Simulation summary

Task: estimate the PBE+D3(BJ) result for LiC12 [P6/mmm] (+2.4% uniaxial strain along [1-100], other dimensions held).
Answer: N(E) within ~0.4 eV of E_F 0.129 states/eV per atom, total energy per atom referenced to zero strain 14.57 meV atom⁻¹ and uniaxial stress σ (positive in tension) 22.50 GPa

Q: What does DFT-r2SCAN give for Ba3PbHf2O9 [P4/mmm, No. 123]?
A: The frequency of the lowest Γ-point optical mode (negative values denote imaginary frequencies) is 66.51 cm^-1.